RuRhPt4Al6 (I4/mmm, tetragonal) was studied in vdW-DF3-opt1, where its V/N equals 14.2 Å3/atom. Within PBEsol, GdCuO2 (P6_3/mmc, hexagonal) (under 4.5 GPa pressure) is found to have a V/N of 15.2 Å3/atom. Mg6GeO8 (Fm-3m, cubic) was studied in LDA+U, where its V/N equals 9.6 Å3/atom. K2TaBiO6 (Fm-3m, cubic) was studied in MS1, where its V/N equals 13.8 Å3/atom. Within r2SCAN, Ba2CoZnO2Se2 (P3m1) (remark: not the ground state) is found to have a V/N of 22.7 Å3/atom. Mn3HgTe4 (Pm, monoclinic) was studied in r2SCAN (remark: not the ground state), where its V/N equals 33.0 Å3/atom. MgZrPbO5 (P-1, triclinic) was studied in r2SCAN, where its V/N equals 12.8 Å3/atom. Within LDA, RuCu7 (P4/mmm) is found to have a V/N of 11.3 Å3/atom.